Calculated properties

r2SCAN+rVV10 gives a film of indium monoselenide (0001) [P63/mmc] on monoclinic strontium metasilicate (100), fit 3 a work of separation of 0.285 J/m2, a shortest distance across the interface of 2.98 Å and a potential step due to the interface dipole of 0.333 eV. r2SCAN+rVV10 predicts that a film of tetragonal germanium dioxide (100) on tetragonal strontium peroxide (001) has a work of separation of 0.305 J/m2, a shortest distance across the interface of 2.52 Å and a potential step due to the interface dipole of 0.487 eV. r2SCAN+rVV10 gives a film of cubic tantalum (100) on hexagonal copper(I) iodide (11-20), fit 2 (remark: this method failed a lab check: work of separation) a work of separation of 1.80 J/m2. r2SCAN+rVV10 predicts that a film of tetragonal yttrium disilicide (001) on cubic CuAu3 (100) has a work of separation of 3.32 J/m2, a shortest distance across the interface of 2.41 Å and a ΔΦ (film relative to the substrate) of -0.473 eV. r2SCAN+rVV10 predicts that Pa-3 RuTe2(100) on Pm-3m BaSnO3(100) has a work of separation of 0.595 J/m2, a shortest distance across the interface of 2.08 Å and a potential step due to the interface dipole of -0.0427 eV. r2SCAN+rVV10 gives Pca21 ZrO2(110) on Fm-3m SrS(100) a work of separation of 0.896 J/m2, a shortest distance across the interface of 2.35 Å and a potential step due to the interface dipole of -0.0671 eV. r2SCAN+rVV10 predicts that Fm-3m Pb(100) on Pnnm Bi2O2S(021) (remark: this method failed a lab check: work of separation) has a work of separation of 0.487 J/m2. r2SCAN+rVV10 gives a film of hexagonal tungsten mononitride (0001) on orthorhombic ScAlN2 (100) [wurtzite (11-20)] (remark: this method failed a lab check: work of separation) a work of separation of 3.91 J/m2.